antipolar orthorhombic zirconium(IV) oxide, (0 1 1) surface; r2SCAN; surface formation energy 1.6 J m-2 [experimental value: ZrO2 (monoclinic, P21/c): mean surface energy 2.9 J/m² (surface enthalpy, hydrated surface, averaged over facets, calorimetry on nanoparticles)]
K4ScTi3Te8 (R-3m); r2SCAN; calculated density 4.54 g/cm^3; cohesive energy of the solid 3.62 eV/atom
KClF6 (R-3), (10-10) surface; r2SCAN; surface formation energy 0.1 J m-2
PtTiTe4 (P2/m); r2SCAN (remark: the magnetic order is undecided); maximum local moment m_max 0.11 μB; μ0M 0.01 T; absolute spin polarisation at the Fermi level 40 %; energy of the lowest non-ferromagnetic order relative to the ferromagnetic state 0.1 meV per magnetic atom
In4Bi3Sb (P-43m); r2SCAN+rVV10; formation energy -0.1 eV/atom
IrBiSb (P21/c); r2SCAN; theoretical minimum direct band gap 0.41 eV
La2MoO6 (I-42m), (1 0 2) surface; r2SCAN; surface formation energy 0.7 J m-2
Fe7Ga4Al4 (P-43m); PBEsol; magnetic moment per atom 0.3 μB per atom
TiVMoSe5 (P2_1/m); r2SCAN+rVV10; magnetic moment per atom 0.0 μB per atom
Ca2Fe3Si4 (Cmcm); r2SCAN; formation energy -0.4 eV/atom
dimanganese silicate (I-42d), (1 1 0) surface; r2SCAN; valence band maximum below the vacuum level 5.8 eV
Cs4SiTe4 (P-43m), (2 1 0) surface; r2SCAN+rVV10; surface formation energy 0.1 J m-2
CuTcO3 (Cc); r2SCAN+U; calculated density 6.61 g/cm^3; E_hull (compound itself excluded from the hull) 90 meV atom⁻¹
Sr7Ta4V2O21 (P1); r2SCAN; volume per atom 13 Å^3/atom
Ag2ZnIn (Cmcm); HSE06; theoretical band gap Eg 0.0 eV
LiMn2Pd3 (P2/m); r2SCAN; formation energy -0.5 eV/atom
Li2B3ON3 (Pmm2); HSE06; theoretical minimum direct band gap 2.50 eV
NiSc2O5 (Pbcn); r2SCAN+U; formation energy -2.7 eV/atom
Li6Mn9Rh7O32 (R-3m); r2SCAN+U; B0 125 GPa
CsAs2Cl7 (Pnma); r2SCAN; volume per atom 32 Å^3/atom
Pt8Si3 (Pm-3m); r2SCAN; formation energy -0.6 eV/atom
TiW2O7 (I-4m2); HSE06+D3; magnetic moment per atom 0.0 μB per atom
Mo2SiO6 (Pnma); r2SCAN; maximum local moment m_max 0.43 μB; μ0M 0.00 T; energy of the lowest non-ferromagnetic order relative to the ferromagnetic state -32.7 meV per magnetic atom
Ru2O2(SO4) (P42/mbc); r2SCAN+rVV10; calculated density 5.28 g/cm^3; E_hull (compound itself excluded from the hull) 197 meV atom⁻¹; cohesive energy of the solid 4.76 eV/atom